{"compound": "Ca4SnN4", "space_group": "P-1, no. 2", "system": "on the lattice of Ca4TiN4", "method": "r2SCAN50", "calculated bandgap energy [eV]": 4.76}
{"compound": "Cu5Ga", "space_group": "Cmmm, no. 65", "system": "+2% biaxial strain in the (001) plane", "method": "r²SCAN", "density of states N(E) averaged over approximately E_F ± 0.2 eV [states/eV per atom]": 0.317, "mean in-plane stress σ_∥ (positive = tensile) [GPa]": 2.328}
{"compound": "RbAuS", "space_group": "Cmcm", "method": "GGA-PBEsol", "calculated E_g^dir [eV]": 2.049}
{"compound": "TlAlPAs", "space_group": "R3m, no. 160", "method": "GGA-PBEsol", "VRH shear modulus G [GPa]": 31.71, "E_Hill [GPa]": 81.43, "C11 [GPa]": 113.0, "C12 [GPa]": 42.46, "C13 [GPa]": 34.04, "C33 [GPa]": 118.7}
{"compound": "TaWMoAs3", "space_group": "R3, no. 146", "method": "GGA-PBEsol", "atomic volume [Å3/atom]": 16.2}
{"compound": "Cu3Au-type Mn3Ge", "system": "-2% biaxial strain in the (001) plane", "method": "PBEsol+SOC", "calculated bandgap energy [eV]": 0.00, "measured": "unstrained Mn3Ge (phase not stated): band gap = 0 eV (a metal, no gap)"}
{"compound": "Cd7S4Se3", "space_group": "R3m, no. 160", "method": "Stillinger-Weber (force field)", "C44 [GPa]": 34.08, "polycrystalline Poisson's ratio ν (Hill average)": 0.238, "longitudinal sound speed in the polycrystalline material [km s⁻¹]": 4.507, "polycrystalline shear wave velocity [km s⁻¹]": 2.643, "θ_D from elastic constants [K]": 294.4}
{"compound": "Nb3S2", "space_group": "I4/mmm, no. 139", "method": "optB86b-vdW", "density of states N(E) averaged over approximately E_F ± 0.2 eV [states/eV per atom]": 0.483}
{"compound": "LuMnNO", "space_group": "P4/mmm, no. 123", "method": "GGA-PBEsol", "remark": "not the ground state", "longitudinal sound speed in the polycrystalline material [km s⁻¹]": 5.813, "polycrystalline shear wave velocity [km s⁻¹]": 3.478, "θ_D from elastic constants [K]": 505.1}
{"compound": "BeCuAgSnTe4", "space_group": "I-4, no. 82", "method": "r2SCAN+SOC", "remark": "doubtful: it includes the strain energy of another functional's geometry", "E_form [eV atom⁻¹]": -0.23}
{"compound": "F", "space_group": "R-3m, no. 166", "system": "at 3 GPa", "method": "r2SCAN+D3(BJ)", "remark": "doubtful", "atomic volume [Å3/atom]": 11.7}
{"compound": "ordered W1.5Mo0.5Ru", "space_group": "Cmmm, no. 65", "system": "on the lattice of Nb3MoRu2", "method": "GGA-PBEsol", "calculated bandgap energy [eV]": 0.00}
{"compound": "Y2Pt3PdZn2", "space_group": "P3m1, no. 156", "method": "TM", "density of states N(E) averaged over approximately E_F ± 0.2 eV [states/eV per atom]": 0.407}
{"compound": "Sr2SeH2", "space_group": "I4/mmm, no. 139", "method": "MACE-MPA-0 (machine-learned potential)", "E_form [eV atom⁻¹]": -1.15}
{"compound": "RuIr", "space_group": "P4/mmm", "method": "PET-OMAD-S (machine-learned potential)", "E_form [eV atom⁻¹]": 0.00}
{"compound": "NaSe", "space_group": "R3m, no. 160", "method": "GGA-PBEsol", "atomic volume [Å3/atom]": 25.3}
{"compound": "CdRh2In", "space_group": "Fm-3m, no. 225", "method": "PBEsol+DMFT", "largest lasting magnetic moment of any d shell in the paramagnetic regime [μ_B]": 0.061, "highest instantaneous on-site magnetic moment of the d electrons [μ_B]": 1.116, "quasiparticle mass enhancement factor m*/m_b": 1.178}
{"compound": "RbY2InS4", "space_group": "P-6m2, no. 187", "method": "LDA", "lowest zone-centre optic mode frequency (negative when imaginary) [cm-1]": 45.99}
{"compound": "Ca2PdInN", "space_group": "P4/mmm", "method": "r²SCAN", "density of states N(E) averaged over approximately E_F ± 0.2 eV [states/eV per atom]": 0.637}
{"compound": "TiAs2O6H2", "space_group": "P-3", "method": "r2SCAN+D3(BJ)", "static k value": 12.9}
{"compound": "ZrAuAg2", "space_group": "I4/mmm, no. 139", "method": "rSCAN", "atomic volume [Å3/atom]": 18.2}
{"compound": "InCrO2", "space_group": "R-3m", "method": "MACE-MPA-0 (machine-learned potential)", "remark": "without LO-TO splitting", "highest optical phonon frequency at Γ [cm-1]": 571}
{"compound": "CoTaO3", "space_group": "R-3", "method": "r2SCAN+rVV10", "remark": "doubtful", "m_e* [m0]": 2.13}
{"compound": "InCuS2", "space_group": "P3m1", "system": "on the lattice of YCuS2", "method": "mTASK", "calculated bandgap energy [eV]": 0.92, "measured": "unstrained InCuS2 (chalcopyrite, I-42d): band gap = 1.53 eV (300 K)"}
{"compound": "B3PAsSb", "space_group": "P3m1, no. 156", "method": "PET-OMAD-S (machine-learned potential)", "atomic volume [Å3/atom]": 14.3}
{"compound": "Li3LaAs2", "space_group": "P-3m1", "method": "r²SCAN", "atomic volume [Å3/atom]": 19.3}
{"compound": "FePtP", "space_group": "P4/nmm, no. 129", "method": "HSE", "density of states N(E) averaged over approximately E_F ± 0.2 eV [states/eV per atom]": 0.414, "VRH shear modulus G [GPa]": 70.22, "E_Hill [GPa]": 190.2, "C11 [GPa]": 296.8, "C12 [GPa]": 184.1, "C13 [GPa]": 146.6}
{"compound": "KLiBe2Sb2", "space_group": "P-3m1", "method": "mBEEF", "directional harmonic mean hole mass ⟨1/m_h*⟩⁻¹ [m0]": 0.304}
{"compound": "Sc4C2SbAs", "space_group": "P-6m2, no. 187", "method": "GGA-PBEsol", "density of states N(E) averaged over approximately E_F ± 0.2 eV [states/eV per atom]": 0.285, "VRH shear modulus G [GPa]": 59.97, "E_Hill [GPa]": 152.5, "C11 [GPa]": 183.3, "C12 [GPa]": 78.94, "C13 [GPa]": 68.40}
{"compound": "Rh3Ir", "space_group": "Pm-3m, no. 221", "method": "HSE", "atomic volume [Å3/atom]": 13.6}
{"compound": "Y3HfCu2", "space_group": "P4/mmm, no. 123", "method": "GGA-PBEsol", "C33 [GPa]": 118.9, "C44 [GPa]": 48.66, "Drude ħω_p (rms average over x, y and z) [eV]": 3.709, "in-plane Drude plasma frequency [eV]": 4.093, "c-axis Drude plasma frequency [eV]": 2.786, "product of resistivity and electron mean free path, averaged over directions [10⁻¹⁶ Ω m²]": 13.96}
{"compound": "KB2AsO6", "space_group": "R-3, no. 148", "method": "GGA-PBEsol", "m_e* [m0]": 1.04}